Simulation summary

## a-In–Ga–Zn–O with cation ratio In:Ga:Zn = 1:1:4, Zn atom (with a share of the trapped electrons; neighbours O at 1.93 and 2.03 Å; nearest metal Zn at 2.42 Å; 1.53 Å from the defect) at an O vacancy (charge 0; the missing O was bonded to 1 In and 3 Zn; nearest metals Zn at 1.5 Å, Zn at 1.7 Å, Zn at 1.8 Å, In at 2.3 Å and Zn at 3.3 Å)
HSE06 on r²SCAN geometries results
remark: such values missed their lab check; a learned potential made the glass
nuclear quadrupole coupling constant C_Q of ⁶⁷Zn: 40.2 MHz
EFG asymmetry parameter η: 0.57

## amorphous InGaZnO4 with a low mass density of 5.24 g cm⁻³, Zn atom (bonded to 4 O at 1.99 to 2.03 Å), defect-free, quenched sample 7
DFT (r2SCAN) results
remark: such values missed their lab check; a learned potential made the glass
nuclear quadrupole coupling constant C_Q of ⁶⁷Zn: -19.3 MHz
EFG asymmetry parameter η: 0.69